With DFT (r2SCAN), we obtain for Yb3Ni6Si2 [Im-3m] a density of states at the Fermi energy including spin-orbit interaction of 1.86 per eV per atom.

Calculations on CdBeO2 [I-42d] with DFT (r2SCAN) yield a highest nuclear quadrupole resonance frequency of oxygen of 0.289 MHz.

With DFT (r2SCAN), we obtain for BaLaBS4 [P2_1/m] a bulk modulus of 46 GPa.

With DFT (r2SCAN), we obtain for NbRh5Pt6 [Immm] a formation enthalpy of -0.3 eV per atom.

Calculations on Rb2PtC2 [P-3m1] with DFT (r2SCAN) yield a formation enthalpy of -0.2 eV per atom.

With DFT (r2SCAN), we obtain for Mn3Ni2RhP3 [Amm2] an average Mn Bader charge of 0.95 e, an average Ni Bader charge of -0.01 e, an average Rh Bader charge of -0.38 e and an average P Bader charge of -0.82 e.

With DFT (r2SCAN), we obtain for Ti3As [P4_2/n] a Ti 3d PDOS per atom integrated over occupied states of 3.0, an occupied Ti 3d band centre relative to E_F of -1.34 eV, an As 4s PDOS per atom integrated over occupied states of 1.5, an occupied As 4s band centre relative to E_F of -12.16 eV, an As 4p PDOS per atom integrated over occupied states of 3.9 and an occupied As 4p band centre relative to E_F of -4.34 eV.

With DFT (r2SCAN), we obtain for ScZr2TaO [P4/mmm] a real part of the dielectric function at 633 nm of -3.0 and an imaginary part of the dielectric function at 633 nm of 24.